DFT results

At the r2SCAN+rVV10 with HSE06 band edges level, the Al_i defect in 2H-molybdenum ditelluride (P6_3/mmc, No. 194) (under the most favourable growth conditions for the dopant, Δμ_Al = -0.78 eV relative to the elemental phase) (remark: a lower state may be missing; not checked against measurements) shows a defect formation energy at the valence band maximum (q = +2) of 1.71 eV, a defect formation energy at the valence band maximum (q = +1) of 1.90 eV and a formation energy ΔEf with the Fermi level at the center of the bandgap of 2.49 eV.
According to scalar-relativistic r2SCAN, an isolated system of one neutral neon atom and one neutral sodium atom (μ < 0 if Na is δ−, lowest-energy electronic solution found) has a dipole moment with the atoms 0.8 Å apart of -0.27 D, a dipole moment with the atoms 0.9 Å apart of -0.47 D, a dipole moment with the atoms 1 Å apart of -1.07 D, a dipole moment with the atoms 1.1 Å apart of -1.48 D, a dipole moment with the atoms 1.2 Å apart of -1.69 D and a dipole moment with the atoms 1.3 Å apart of -1.82 D.
At the HSE06 + Boltzmann transport with a constant mean free path level, orthorhombic tantalum nickel selenide (relaxed using the r2SCAN functional, a the shortest axis and c the longest) (remark: the same calculation in r2SCAN missed its lab check; without dispersion, so weakly bound layers or chains may lie too far apart; its Fermi surface is small, so slight doping could change this greatly; the mean Hall coefficient's sign depends on the scattering that is assumed; so anisotropic that a polycrystal's value can lie far from the mean) shows an ordinary Hall coefficient for B ∥ a and ωcτ ≪ 1 at 295 K (RH < 0 for electrons) of -254 ×10⁻¹⁰ m³/C, an ordinary low-field Hall coefficient RH for B ∥ b at 295 K (negative for electrons) of 288 ×10⁻¹⁰ m³/C, a weak-field ordinary Hall constant at 295 K for a c-axis field (positive if hole-like) of -247 ×10⁻¹⁰ m³/C and an ordinary Hall effect (OHE) coefficient averaged over orientations at 295 K (weak field, negative for electrons) of -71.2 ×10⁻¹⁰ m³/C.
At the r2SCAN level, an O atom (bonded to 2 In and 1 Zn; 2.57 Å from the defect) at an O vacancy (charge +2; the missing O was bonded to 2 In and 1 Zn; nearest metals In at 2.1 Å, Zn at 2.2 Å, In at 2.3 Å, Zn at 2.9 Å and In at 2.9 Å) in In-Zn-O in the amorphous phase (In:Zn at. ratio 1:1) (remark: not checked against measurements; a learned potential made the glass; without the cell's charged background, about 0.2 eV higher per unit of positive charge; with the core hole its sign may differ) shows an O 1s binding energy shift in the initial-state approximation, relative to the O mean in the pristine film of 0.10 eV and a ΔEB(O 1s, initial state) with respect to the same site in the defect-free cell of 0.49 eV.
At the harmonic transition-state theory on optB88-vdW//rev-vdW-DF2 level, the loss of one O atom from adsorbed OBO to the Rh(211) surface, leaving BO* and O* (remark: the same calculation in rev-vdW-DF2 missed its lab check on barriers; the barrier may be too low, as DFT didn't follow the whole path) shows a 200 °C forward rate constant, log10(k/s⁻¹) of -3.6, a 300 °C forward rate constant, log10(k/s⁻¹) of -0.7, a 400 °C forward rate constant, log10(k/s⁻¹) of 1.3 and a log10 of the reverse rate constant in s⁻¹ at 300 °C, per site at unit coverages of 2.0.
According to r2SCAN ΔSCF on r2SCAN+rVV10 geometries, an O atom (bonded to H and C, and to W of the surface) of intact adsorbed HCOOH on bare W(110) surface (surface coverage 0.88 nm⁻²) (remark: not checked against measurements) has an O 1s CLS with the bare substrate's work function added, vs. gaseous HCOOH (O site bonded to H and C) of -2.47 eV, an initial-state part of the O 1s shift (relative to O bonded to H and C in gaseous HCOOH, after adding the adsorbate-free surface's work function) of 1.04 eV and a final-state (screening) part of the O 1s shift (relative to O bonded to H and C in gaseous HCOOH, after adding the adsorbate-free surface's work function) of -3.51 eV.
At the r2SCAN level, carbon substituting for nickel at an off-centre position in nickel monoaluminide (NiAl) (Pm-3m, No. 221) (CsCl structure, 108-atom host supercell) (remark: the lone C has another site of nearly the same energy) shows a net Bader charge of carbon of -2.41 e, a minimum C-Ni distance of 1.94 Å, an off-centre shift of carbon relative to its lattice site of 1.14 Å, a C coordination number (CN) of 5, a relaxation volume of 2.4 Å^3 and a lowest eigenvalue of the elastic dipole tensor of 2.2 eV.
According to ωB97M-V//ωB97X-D3(BJ), the gas-phase dissociation BF(OH)⁺ → BF⁺ + OH (remark: not checked against measurements) has a 0 K dissociation energy of 7.51 eV.